Calculated properties

Formula & Symmetry & Case & Method & Remark & Result & measured \\
\hline
Ga3ScO6 & R-3 & - & G0W0+BSE & - & n(589 nm) with excitonic effects 1.998 & - \\
CaSr3S2O2 & P4/mmm & - & SG4 & doubtful: the cell and its end members may not have kept one structure & energy relative to the composition-weighted average of Sr3CaO4 and Sr3CaS4 in their Pm-3m forms 256.1 meV atom⁻¹ & - \\
Ca5SeS3Te & Cm & - & LMBJ & - & orientationally averaged effective hole mass (harmonic average) 0.629 mₑ & - \\
PdInO2 & R-3m & - & GGA-PBEsol & - & minimum optical phonon frequency ω_min at the Γ point (imaginary modes negative) 122.2 cm⁻¹ & - \\
intermetallic LaRu2Ga2 & I4/mmm & - & LDA+SOC & - & mean density of states in a window of roughly ±0.2 eV centred on E_F 0.769 states/eV per atom & - \\
Pb2SrBaSb2O & Imm2 & - & r²SCAN & doubtful: the cell and its end members may not have kept one structure & energy relative to the composition-weighted average of BaSr3Sb2O and BaPb3Sb2O in their I4mm forms -38.79 meV atom⁻¹ & - \\
LiRhS2 (lithium rhodium sulfide) & P-3m1 & - & PET-MAD-S 1.6 (machine-learned potential) & - & bulk modulus B 79 GPa & - \\
InGaAs2 & Cm & - & GW (G₀W₀@HSE06) & - & calculated E_g 0.95 eV & Ga0.5In0.5As (alloy): band gap 0.8 eV (polycrystal, 100 K, direct, n = 5e16 to 2.5e18 cm-3, photoconductivity) \\
Zn3Hg3SeS3Te2 & Cm & - & r²SCAN & - & mean nearest-neighbour (NN) distance of selenium for a coordination number of 4 2.623 Å; mean nearest-neighbour (NN) distance of sulfur for a coordination number of 4 2.505 Å & - \\
VPbO2 (vanadium lead oxide) & R-3m & +3% [1-100] uniaxial strain & r²SCAN & - & net magnetic moment μ 0.46 μB per atom & - \\
intermetallic TiRuAl & P-62m & - & r²SCAN & - & mean density of states in a window of roughly ±0.2 eV centred on E_F 0.861 states/eV per atom & - \\
KLi2F3 & Immm & -1.6% biaxial strain in the (010) plane & r²SCAN & - & energy relative to the unstrained structure 1.799 meV atom⁻¹; half-trace of the in-plane stress tensor (compression negative) -1.641 GPa & - \\
InYO2 (indium yttrium oxide) & P6_3/mmc & - & GGA-PBEsol & - & heat of formation -1.68 eV per atom & - \\
CdHgZn2Te4 (cadmium mercury zinc telluride) & P-42m & - & SG4 & - & average electron effective mass 0.04 mₑ & - \\
RuPd2PtGe2 (ruthenium palladium platinum germanide) & P-4m2 & - & vdW-DF3-opt1 & - & average volume per atom 15.6 Å³/atom & - \\
W2NbVTe8 (tungsten niobium vanadium telluride) & Imm2 & - & PET-OMat-S (machine-learned potential) & doubtful: it includes the strain energy of another functional's geometry & heat of formation -0.23 eV per atom & - \\